DFT results

Task: estimate the DFT (r2SCAN) result for Cs₃CoBr₅ (I4/mcm).
Answer: ΔE_f -1.7 eV/atom

Q: What does PBE+U give for Li₇VO₆ (R3)?
A: The ΔE_f is -2.2 eV/atom.

Q: What does DFT (PBE) give for W₃RuCN₃ (P3m1) (remark: doubtful: it includes the strain energy of another functional's geometry)?
A: The ΔE_f is 0.0 eV/atom.

Task: estimate the rev-vdW-DF2 result for TiMoSTe₃ (P3m1).
Answer: ΔE_f -0.6 eV/atom

Task: estimate the r2SCAN+rVV10 result for Si₆C₅Ge (P3m1) (remark: doubtful: it includes the strain energy of another functional's geometry).
Answer: ΔE_f -0.1 eV/atom

Task: estimate the DFT (PBEsol) result for karrooite (MgTi2O5) (Cmcm).
Answer: ΔE_f -3.1 eV/atom
Experiment gives it a formation enthalpy of -2508.1 kJ/mol (298 K).

Task: estimate the DFT (LDA) result for ScB2N3 (P3m1) (remark: doubtful: it includes the strain energy of another functional's geometry).
Answer: ΔE_f -1.0 eV/atom

Task: estimate the DFT (PBE) result for Na₃MgYSe₄ (P-43m).
Answer: ΔE_f -1.1 eV/atom